## monoclinic gallia, point defect Cr_Ga, charge +2, spin 1/2, on the Ga site with 4 O at a mean 1.84 Å, about Cs symmetry, nucleus: Cr with 4 O at 1.67 to 1.71 Å, part of the defect and with the most spin
DD-PBE0 on HSE06 geometries results
remark: transition-metal guests' couplings missed their lab check; the orbital term is left out, and may be large
isotropic component of the chromium-53 hyperfine tensor: 16.2 MHz
chromium-53 anisotropic hyperfine coupling T (A∥ = a_iso + 2T): -23.3 MHz

## monoclinic HfO2 (space group P21/c), Cr on Hf's site, charge +1, spin 1/2, about C1 symmetry, nucleus: Cr with 6 O at 1.64 to 2.22 Å, part of the defect and with the most spin
PBEsol on HSE06 geometries results
remark: transition-metal guests' couplings missed their lab check; the orbital term is left out, and may be large
isotropic component of the chromium-53 hyperfine tensor: 26.7 MHz
chromium-53 anisotropic hyperfine coupling T (A∥ = a_iso + 2T): 25.7 MHz

## diamond cubic elemental silicon (space group Fd-3m), Crᵢ-B_Si pair, charge +1, spin 2, about Cs symmetry, nucleus: Cr with 1 B at 2.23 Å and 9 Si at 2.47 to 2.82 Å, part of the defect and with the most spin
DD-PBE0 on HSE06 geometries results
remark: transition-metal guests' couplings missed their lab check; the orbital term is left out, and may be large
isotropic component of the chromium-53 hyperfine tensor: 15.4 MHz
chromium-53 anisotropic hyperfine coupling T (A∥ = a_iso + 2T): 3.17 MHz

## low quartz (silicon(IV) oxide), point defect Cr_Si, charge 0, spin 1, about C2 symmetry, nucleus: Cr with 4 O at 1.74 Å, part of the defect and with the most spin
hybrid DFT (HSE06) results
remark: transition-metal guests' couplings missed their lab check; the orbital term is left out, and may be large
isotropic component of the chromium-53 hyperfine tensor: 25.8 MHz
chromium-53 anisotropic hyperfine coupling T (A∥ = a_iso + 2T): -0.35 MHz